DFT results

bare Co(0001), B atom (in BH2; bonded to 2 H, and to 3 Co of the surface) of the adsorbed product of the step BH3 → BH2* + H*, coverage 1.19 per nm² by r2SCAN+rVV10 (remark: the product may have lower forms) => shortest bond length B-H 1.19 Å, longest bond length B-H 1.33 Å, shortest bond length B-Co (to the surface) 1.93 Å, longest bond length B-Co (to the surface) 2.13 Å, height above the adsorbate-free surface's top heavy atom 1.5 Å
bare Cu2O(111) surface, B atom (in B2H6; bonded to 3 H, and to O of the surface) of reacted B2H6 (rearranged), adsorbate coverage of 0.81 per nm² by r2SCAN+rVV10 (remark: another termination may be more stable; the surface is metastable, as it has a lower form; includes a rearrangement of the slab; other products may be lower) => shortest bond length B-H 1.20 Å, longest bond length B-H 1.39 Å, bond length B-O (to the surface) 1.49 Å, height above the adsorbate-free surface's top heavy atom 1.4 Å